Calculated properties

compound & space group & method & computed min. direct gap [eV] & computed band gap with SOC [eV] \\
\hline
thallium indium selenide (TlIn3Se4) & No. 97 & hybrid DFT (HSE06) & 0.75 & 0.64 \\